Calculated properties

Crystal & Space group & Functional & net magnetic moment μ [μB/atom] \\
\hline
La2CuTcO6 & P21/c & DFT-r2SCAN & 0.00 \\
RbAuS & Cmcm & DFT-r2SCAN & 0.00 \\
PdNpTe (palladium neptunium telluride) & P6₃/mmc, hexagonal & DFT-PBE & 1.64 \\
CuPdF₆ (copper palladium fluoride) & R3̄, rhombohedral & DFT-r2SCAN & 0.00 \\